## Gd-substituted polar orthorhombic HfO2 with Gd on 6.25% of cation sites and 1.56% of the O sites vacant to compensate it, (111) film, +3% biaxial strain, one Hf30Gd2O63 SQS
r2SCAN+rVV10 results
average AIM (Bader) charge of Gd: 2.21 e
average AIM (Bader) charge of Hf: 2.73 e
average AIM (Bader) charge of O: -1.37 e